Calculated properties

CdI2-type CoO2 | r2SCAN | enthalpy of formation: -1.00 eV/atom
Cs2GeAs2 in Ibam | r2SCAN+rVV10 | enthalpy of formation: -0.57 eV/atom